Computed values

AgSbTe2 (space group R-3m), Mg substituting for Ag, 1 in 7 by DFT (r2SCAN) → a 4.352 Å, lattice constant c 20.89 Å, mean dopant–neighbour distance over the 6 closest atoms 2.969 Å, volumetric strain based on volume per atom 0.840 %
cesium scandium thallium chloride (Cs2ScTlCl6) (space group Fm-3m, #225) by DFT (PBEsol) → formation enthalpy -1.95 eV atom⁻¹
indium gallium selenide (InGa3Se4) (space group P21/m, #11) by r2SCAN+D3(BJ) → average electron effective mass 0.14 m_0
intermetallic LiCu3 (space group I4/mmm, #139), neutral lithium antisite on the copper site (site 1 of 2), 32-atom supercell by DFT (r2SCAN) (remark: doubtful) → mean density of states in a window of roughly ±0.4 eV centred on EF 0.301 states/eV per atom